{"formula": "La₂Y₃ScTe₆", "sg": "P1̄, triclinic", "case": "neutral Vac_La defect, pure-element reservoirs, 36-atom supercell", "xc": "MACE-MPA-0 (machine-learned potential)", "defect formation energy [eV]": 0.95}
{"formula": "Mn₅Ge", "case": "slab cut parallel to the (100) plane, ~7 Å thick", "xc": "PBEsol", "remark": "doubtful", "DOS near EF (about ±0.2 eV) [states/eV per atom]": 0.940, "spin polarization around the Fermi energy [%]": 14.86, "largest atomic spin magnetic moment [Bohr magnetons]": 3.631}
{"formula": "Au₅Ag₄Zn₄", "sg": "I4/m, tetragonal", "xc": "PET-OMat-S (machine-learned potential)", "single-crystal elastic constant C44 [GPa]": 31.76, "ν (Hill average)": 0.403, "longitudinal sound speed in the polycrystalline material [km s⁻¹]": 3.242, "polycrystalline shear wave velocity [km s⁻¹]": 1.306, "Debye temperature ΘD from the average sound velocity [K]": 171.5}
{"formula": "La₂PbI₂", "sg": "P3̄m1, trigonal", "case": "2D form, thickness 1 layer", "xc": "HSE06+D3(BJ)", "electron affinity (EA) [eV]": 4.00}
{"formula": "La₂RuNi₃Si₄", "sg": "P4̄m2, tetragonal", "xc": "r2SCAN+rVV10", "DOS near EF (about ±0.4 eV) [states/eV per atom]": 0.447}
{"formula": "MoAl₄", "sg": "Cm, monoclinic", "case": "Bi_Mo defect (11-fold site), 1-in-6 replacement", "xc": "LDA", "DOS near EF (about ±0.4 eV) [states/eV per atom]": 0.330}
{"formula": "In₃GaSb₄", "sg": "Cm, monoclinic", "case": "S_Sb defect (site 6 of 8), 1-in-24 replacement", "xc": "HSE06", "remark": "doubtful", "substitutional energy [eV]": 0.01}
{"formula": "Sc3GaN4", "sg": "Cmmm", "case": "Si substituting for N (next to 2 Ga and 4 Sc), 25% Si", "xc": "TASK", "calculated HOMO-LUMO gap [eV]": 0.000}
{"formula": "(100) SnS surface", "sg": "I4/m, tetragonal", "case": "16.6 Å thick layer", "xc": "r2SCAN", "surface energy σ [J m-2]": 0.07}
{"formula": "Nb₂VSe₄", "sg": "C2/m, monoclinic", "xc": "r2SCAN", "remark": "not the ground state", "V/N [A^3/atom]": 19.9}
{"formula": "Ga₇AlP₄As₄", "sg": "P3m1, trigonal", "case": "Si_As defect (site 4 of 4), 1-in-12 replacement", "xc": "PBEsol", "substitutional energy [eV]": 1.31}
{"formula": "TaNbC₂", "sg": "R3m, rhombohedral", "case": "S_C defect (site 5 of 8), 12.5% S doping", "xc": "r2SCAN", "lattice constant a [angstrom]": 3.175, "unit-cell parameter c [angstrom]": 64.86, "mean distance between the dopant and its 6 nearest neighbours [angstrom]": 2.655, "atomic volume change ΔΩ/Ω0 [%]": 5.502}
{"formula": "YMn₆Ge₆", "sg": "P6/mmm, hexagonal", "case": "As_Ge defect (site 2 of 3), 16.7% As doping", "xc": "r2SCAN", "lattice constant a [angstrom]": 5.214, "unit-cell parameter c [angstrom]": 8.135, "mean distance between the dopant and its 6 nearest neighbours [angstrom]": 2.508, "atomic volume change ΔΩ/Ω0 [%]": 1.301}
{"formula": "(100) Ge₂Te₂S surface", "sg": "Cmc2₁, orthorhombic", "case": "3.8 Å thick layer", "xc": "PBEsol", "surface energy σ [J m-2]": 0.24}
{"formula": "Ag₇Cu", "sg": "I4/mmm, tetragonal", "case": "neutral Cu_Ag defect (next to 8 Ag and 4 Cu), Ag-rich environment, 32 atoms per supercell", "xc": "r2SCAN", "defect formation energy [eV]": -0.12}
{"formula": "cubic TiS2", "sg": "Fd-3m", "case": "Se substituting for S, 12.5% Se", "xc": "r2SCAN+D3(BJ)", "remark": "doubtful: the k-points may have missed a band edge, or a crossing of bands", "calculated HOMO-LUMO gap [eV]": 0.044}
{"formula": "MnPdO₄", "sg": "P1̄, triclinic", "case": "W_Mn defect, 1-in-6 replacement", "xc": "PBEsol", "remark": "doubtful: the moment doesn't fit the electron count, so bands are partly filled on this k-mesh", "net spin magnetic moment per cell [Bohr magnetons]": 2.697, "largest atomic spin magnetic moment [Bohr magnetons]": 2.298}
{"formula": "(112̄0) Mo₃MnAl₂C₂ surface", "sg": "P3m1, trigonal", "case": "5.9 Å thick layer", "xc": "PBEsol+DMFT", "maximum dynamically screened moment of a d shell in the paramagnetic state [Bohr magnetons]": 2.567, "largest instantaneous d-shell magnetic moment [Bohr magnetons]": 2.973}
{"formula": "MnCr₃Ga₂", "sg": "Amm2, orthorhombic", "xc": "TPSS", "remark": "doubtful: it includes the strain energy of another functional's geometry", "mixing energy relative to Mn₂Ga and Cr₂Ga in the I4/mmm structure [meV per atom]": -13.11}
{"formula": "(110) MgZrRhIn surface", "sg": "F4̄3m, cubic", "case": "9.3 Å thick layer", "xc": "LDA+SOC", "E_vac − EF [eV]": 3.98}
{"formula": "ZrMoSi", "sg": "Pnma, orthorhombic", "xc": "r2SCAN", "lattice constant a [angstrom]": 6.988, "b [angstrom]": 3.522, "unit-cell parameter c [angstrom]": 8.220, "density ρ [g/cc]": 7.068, "mean nearest-neighbour distance [angstrom]": 2.599, "average bond length from Si to its 9 closest atoms [angstrom]": 2.701}
{"formula": "Co2B", "sg": "I4/mcm", "case": "F substituting for B, 1 in 8", "xc": "r2SCAN", "DOS near EF (about ±0.4 eV) [states/eV per atom]": 0.763, "spin polarization around the Fermi energy [%]": -59.34, "net spin magnetic moment per cell [Bohr magnetons]": 22.7, "largest atomic spin magnetic moment [Bohr magnetons]": 1.733}
{"formula": "SnTe₂", "sg": "P3̄m1, trigonal", "case": "neutral Teᵢ defect, 27-atom supercell", "xc": "HSE12s", "remark": "doubtful: the cell, or its vacuum, may be too small for this result", "DOS near EF (about ±0.4 eV) [states/eV per atom]": 0.437}
{"formula": "PdCuSn", "sg": "I4/mmm", "case": "(001) surface, 6.8 Å film", "xc": "HSE06", "remark": "doubtful", "DOS near EF (about ±0.2 eV) [states/eV per atom]": 0.388}